Calculated properties

Formula & Symmetry & System & experiment & Method & Remark & Result \\
\hline
ordered Cs$_{0.5}$K$_{0.5}$Br & Fm$\bar{3}$m, #225 & - & - & DFT-LDA & - & energy of formation -1.99 eV per atom \\
Al$_7$P$_4$As$_3$ & R3m, #160 & - & - & DFT-LDA & - & volume 21.0 Å³ per atom \\
Ru$_3$Ni & Pmm2, #25 & - & - & HISS & - & calculated band gap 0.00 eV \\
VPdNi$_2$Ge$_2$ & P4mm, #99 & at 15 GPa & - & DFT-LDA & - & volume 12.0 Å³ per atom \\
ordered ZrS$_{1.5}$Te$_{0.5}$ & Pm, #6 & - & - & rVV10 & - & lowest optical phonon at the zone centre (negative if imaginary) 68.37 cm⁻¹ \\
AuAl & P$\bar{6}$m2, #187 & - & - & N12 & - & volume 18.2 Å³ per atom \\
Hf$_2$TiRh & P4/mmm, #123 & - & - & DFT (PBEsol) & - & energy of formation -0.44 eV per atom \\
Ca3WO6 & C2/m & - & Ca3WO6 (P21/c): formation enthalpy = -2933 kJ/mol (298 K) & OFR2 & - & energy of formation -2.86 eV per atom \\
TiNiC & P$\bar{6}$2m, #189 & - & - & r2SCAN meta-GGA & doubtful & resistivity at 300 K 78.9 μΩ cm \\
Ni$_4$N & Pm$\bar{3}$m, #221 & -2.4% biaxial strain parallel to (001) & - & OFR2 & - & volume 9.7 Å³ per atom \\
TaTiMo$_{10}$ & C2/m, #12 & - & - & DFT (PBEsol) & - & density of states within about 0.4 eV of the Fermi level 0.510 states/eV per atom; shear modulus (Hill average) 111.0 GPa; Young's modulus (Hill average) 291.6 GPa; highest zone-centre vibration of the computed cell 285.0 cm⁻¹; energy of mixing from TiMo5 and TaMo5 in the Cmmm structure -1.789 meV/atom; Poisson's ratio (Hill average) 0.313 \\
Na$_2$ZnO$_2$ & I4/mmm, #139 & - & - & SevenNet-0 (machine-learned potential) & - & lowest optical phonon at the zone centre (negative if imaginary) 82.94 cm⁻¹ \\
BaMn$_2$SbAs & I4mm, #107 & - & - & r2SCAN meta-GGA & not the ground state; doubtful: it relaxed to a cell whose proportions differ from the given one's by over 8% & bulk modulus 39 GPa \\
C4O6 & P21/c & at 2 GPa & - & r2SCAN+D4 & - & volume 10.0 Å³ per atom \\
LaSc$_2$Ga$_3$ & P4/mmm, #123 & +1.6% biaxial strain parallel to (001) & - & PET-OMAD-S (machine-learned potential) & - & energy relative to the unstrained cell 1.876 meV/atom; mean in-plane stress, positive in tension 0.971 GPa \\
Sn$_2$MoSiO$_6$ & R3, #146 & - & - & r2SCAN meta-GGA & doubtful: it includes the strain energy of another functional's geometry & energy of formation -1.97 eV per atom \\